{"compound": "amorphous Al2O3 sandwiched between TiN(001) electrodes", "system": "Ti atom (bonded to 6 N at 2.09 to 2.12 Å; 4.2 Å into the electrode from the electrode's outer plane) in a stack", "method": "LAK ΔSCF on r2SCAN geometries", "remark": "atoms' shifts narrowly missed their lab check; one small model of the interface; the stack has a lower, rebuilt form", "core-level Ti 2p3/2 binding energy (from the Fermi level, calibrated to one measured line) [eV]": 455.06, "core-level Ti 2p binding-energy shift (relative to the mean line inside the electrode) [eV]": 0.00}
{"compound": "amorphous ZrO2 layer between (001)-oriented TiN electrodes with an additional 5.2 oxygen atoms per square nanometre", "system": "Ti atom (bonded to 6 N at 2.07 to 2.16 Å; 4.3 Å into the electrode from the electrode's outer plane) in a stack", "method": "r2SCAN ΔSCF", "remark": "atoms' shifts narrowly missed their lab check; one small model of the interface", "core-level Ti 2p3/2 binding energy (from the Fermi level, calibrated to one measured line) [eV]": 455.08, "core-level Ti 2p binding-energy shift (relative to the mean line inside the electrode) [eV]": -0.01}
{"compound": "pristine (110) facet of rutile-type TiO2", "system": "surface Ti atom (bonded to 5 O, and to Cl of the adsorbate; 1.4 Å below the adsorbate-free surface's top heavy atom; one of 2 alike) beside the adsorbed product of the step MoO2Cl2 → MoO2Cl* + Cl*, surface coverage 0.87 nm⁻²", "method": "HSE06 ΔSCF on r2SCAN+rVV10 geometries", "remark": "its lab check passed, but had no case like this; its calibration, in a metal, may not carry over; the product may have lower forms; less sure, as electrons probably drifted into a level that the hole pulls down; less sure for a transition metal in a compound", "core-level Ti 2p3/2 binding energy (from the vacuum level of the adsorbate-free surface, calibrated to one measured line) [eV]": 464.18}
{"compound": "bare RuAl (110) substrate", "system": "Ti atom (bonded to 4 I, and to 2 Ru and 2 Al of the surface) of intact adsorbed TiI4, surface coverage 1.00 nm⁻²", "method": "PBEsol ΔSCF on r2SCAN+rVV10 geometries", "remark": "its lab check passed, but had no case like this; partly dissociated, with a bond stretched by over 18%; its calibration, in a metal, may not carry over; at best metastable, as a reacted form is lower; less sure for a transition metal in a compound", "core-level Ti 2p3/2 binding energy (from the Fermi level, calibrated to one measured line) [eV]": 454.34}
{"compound": "bare TiN (100) substrate", "system": "surface Ti atom (bonded to 5 N, and to O of the adsorbate; level with the adsorbate-free surface's top heavy atom; one of 2 alike) beside intact adsorbed CO2, surface coverage 0.86 nm⁻²", "method": "PBEsol ΔSCF on r2SCAN+rVV10 geometries", "remark": "its lab check passed, but had no case like this; its calibration, in a metal, may not carry over", "core-level Ti 2p3/2 binding energy (from the Fermi level, calibrated to one measured line) [eV]": 455.00}
{"compound": "β-Si3N4(0001) with 6.0 NH2 and 6.0 NH per nm²", "system": "Ti atom (bonded to 4 O, and to N of the surface) of intact adsorbed Ti(OiPr)4, coverage 0.67 per nm²", "method": "PBEsol ΔSCF on r2SCAN+rVV10 geometries", "remark": "its lab check passed, but had no case like this; its calibration, in a metal, may not carry over; less sure, as electrons probably drifted into a level that the hole pulls down; less sure for a transition metal in a compound", "core-level Ti 2p3/2 binding energy (from the vacuum level of the adsorbate-free surface, calibrated to one measured line) [eV]": 460.84}
{"compound": "gaseous tetraisopropoxotitanium (Ti(OiPr)4)", "system": "Ti atom (bonded to 4 O), isolated molecule", "method": "RPBE ΔSCF on r2SCAN+rVV10 geometries", "remark": "its calibration, in a metal, may not carry over; less sure for a transition metal in a compound", "core-level Ti 2p3/2 binding energy (from the vacuum level, calibrated to one measured line) [eV]": 462.00}
{"compound": "bare C54-TiSi2(001)", "system": "surface Ti atom (bonded to 8 Si, and to S of the adsorbate; level with the adsorbate-free surface's top heavy atom) beside intact adsorbed EtSH, coverage 0.64 per nm²", "method": "r2SCAN ΔSCF on r2SCAN+rVV10 geometries", "remark": "its lab check passed, but had no case like this; the thin slab distorts; the surface is metastable, as it has a lower form; its calibration, in a metal, may not carry over", "core-level Ti 2p3/2 binding energy (from the Fermi level, calibrated to one measured line) [eV]": 453.86}
{"compound": "amorphous SiO2 layer between (001)-oriented TiN electrodes with an additional 1.7 oxygen atoms per square nanometre", "system": "Ti atom (bonded to 5 N at 2.01 to 2.15 Å; 3.0 Å from the defect's centre; in the electrode's outer plane) at C on O's site (2.7 Å into the amorphous SiO2 from the electrode's outer plane) in a stack", "method": "PBEsol ΔSCF on r2SCAN geometries", "remark": "atoms' shifts narrowly missed their lab check; one small model of the interface; atoms move off their sites", "core-level Ti 2p3/2 binding energy (from the Fermi level, calibrated to one measured line) [eV]": 455.61, "core-level Ti 2p binding-energy shift (relative to the mean line inside the electrode without the defect) [eV]": 0.07, "initial-state part of the Ti 2p shift (relative to the mean line inside the electrode without the defect) [eV]": 0.11, "final-state (screening) part of the Ti 2p shift (relative to the mean line inside the electrode without the defect) [eV]": -0.04}
{"compound": "TiN(001)/m-HfO2(010)/TiN(001) (+3.7 O/nm²)", "system": "Ti atom (bonded to 1 O at 2.00 Å and 5 N at 2.03 to 2.22 Å; in the electrode's outer plane) in a stack", "method": "LAK ΔSCF on r2SCAN geometries", "remark": "atoms' shifts narrowly missed their lab check; one small model of the interface", "core-level Ti 2p3/2 binding energy (from the Fermi level, calibrated to one measured line) [eV]": 455.64, "core-level Ti 2p binding-energy shift (relative to the mean line inside the electrode) [eV]": 0.80}
{"compound": "a-HfO2 and a-SiO2 between two TiN(001) electrodes (+1.7 O/nm²)", "system": "Ti atom (bonded to 1 O at 1.89 Å and 6 N at 2.05 to 2.34 Å; bonded to the added O; 2.1 Å into the electrode from the electrode's outer plane against the amorphous HfO2) at interstitial O (3.2 Å into the electrode from the electrode's outer plane against the amorphous HfO2) in a stack", "method": "LAK ΔSCF on r2SCAN geometries", "remark": "atoms' shifts narrowly missed their lab check; one small model of the interface", "core-level Ti 2p3/2 binding energy (from the Fermi level, calibrated to one measured line) [eV]": 455.18, "core-level Ti 2p binding-energy shift (relative to the mean line inside the electrode without the defect) [eV]": 0.18}
{"compound": "Hf0.5Zr0.5O2 (orthorhombic) between TiN(111) contacts", "system": "Ti atom (bonded to 3 N at 2.05 to 2.08 Å and 1 O at 2.24 Å; in the electrode's outer plane that the polarization points away from) in a stack", "method": "r2SCAN ΔSCF", "remark": "atoms' shifts narrowly missed their lab check; one small model of the interface; the stack's own moments are left out", "core-level Ti 2p3/2 binding energy (from the Fermi level, calibrated to one measured line) [eV]": 454.54, "core-level Ti 2p binding-energy shift (relative to the mean line inside the electrode) [eV]": -0.58}
{"compound": "gaseous tetrakis(ethylmethylamido)titanium (Ti(NEtMe)4)", "system": "Ti atom (bonded to 4 N), isolated gas-phase molecule", "method": "PBEsol ΔSCF on r2SCAN+rVV10 geometries", "remark": "its calibration, in a metal, may not carry over; less sure for a transition metal in a compound", "core-level Ti 2p3/2 binding energy (from the vacuum level, calibrated to one measured line) [eV]": 460.21}
{"compound": "Si(100)-(2×1), with one H on each dimer atom", "system": "Ti atom (in C6H18N3Ti; bonded to 3 N, and to Si of the surface) of the adsorbed product of the step Si-H* + Ti(NMe2)4 → Si-Ti(NMe2)3* + HNMe2, coverage 0.85 per nm²", "method": "HSE06 ΔSCF on r2SCAN+rVV10 geometries", "remark": "its lab check passed, but had no case like this; its calibration, in a metal, may not carry over; the product may have lower forms; less sure for a transition metal in a compound", "core-level Ti 2p3/2 binding energy (from the vacuum level of the adsorbate-free surface, calibrated to one measured line) [eV]": 460.13}
{"compound": "hydroxylated α-Al2O3(0001), with 15.3 bridging OH per nm²", "system": "Ti atom (bonded to 4 Cl, and to 3 O of the surface) of intact adsorbed TiCl4, coverage 0.73 per nm²", "method": "HSE06 ΔSCF on r2SCAN+rVV10 geometries", "remark": "its lab check passed, but had no case like this; its calibration, in a metal, may not carry over; less sure, as electrons probably drifted into a level that the hole pulls down; less sure for a transition metal in a compound", "core-level Ti 2p3/2 binding energy (from the vacuum level of the adsorbate-free surface, calibrated to one measured line) [eV]": 462.19}
{"compound": "amorphous HfO2 sandwiched between Ti3AlC(001) electrodes", "system": "Ti atom (bonded to 1 O at 1.95 Å, 1 C at 2.06 Å and 4 Al at 2.79 to 3.04 Å; in the electrode's outer plane) in a stack", "method": "LAK ΔSCF on r2SCAN geometries", "remark": "atoms' shifts narrowly missed their lab check; one small model of the interface; the stack's own moments are left out", "core-level Ti 2p3/2 binding energy (from the Fermi level, calibrated to one measured line) [eV]": 454.50, "core-level Ti 2p binding-energy shift (relative to the mean line inside the electrode) [eV]": 0.33}